First-principles data

Q: What does r²SCAN give for Mg$_{5}$Ag$_{4}$Cu in #123?
A: The enthalpy of formation is -0.2 eV/atom.

Task: estimate the r²SCAN result for Sr2Cu2In2Se3S3 in Cm.
Answer: enthalpy of formation -1.1 eV/atom

Q: What does GGA-PBEsol give for ZrCuSn in #186?
A: The enthalpy of formation is -0.5 eV/atom.

Q: What does HSE give for Cs2Al2P2S in C2/m?
A: The enthalpy of formation is -0.9 eV/atom.

Task: estimate the HSE result for Bi3AsS6 in Cmc21.
Answer: enthalpy of formation -0.2 eV/atom

Q: What does vdW-DF give for Ir$_{2}$Pt in #63 (remark: doubtful: it includes the strain energy of another functional's geometry)?
A: The enthalpy of formation is 0.1 eV/atom.

Q: What does r²SCAN give for Cs$_{4}$Ca$_{2}$Cl$_{4}$IBr$_{3}$ in #38?
A: The enthalpy of formation is -2.4 eV/atom.

Q: What does PET-OMat-S (machine-learned potential) give for NpAsS in #129?
A: The enthalpy of formation is -1.1 eV/atom.

Q: What does rVV10 give for a sheet of MnSnSe$_{4}$ in #10 (1L nanosheet)?
A: The enthalpy of formation is -0.2 eV/atom.

Q: What does r²SCAN+SOC give for W$_{6}$Ag in #148 (remark: doubtful: it includes the strain energy of another functional's geometry)?
A: The enthalpy of formation is 0.3 eV/atom.

Q: What does TM give for HfTiIrAl8 in I4/mmm (remark: doubtful: it includes the strain energy of another functional's geometry)?
A: The enthalpy of formation is -0.5 eV/atom.

Task: estimate the rVV10 result for TiNiSnS3 in P21/m.
Answer: enthalpy of formation -0.9 eV/atom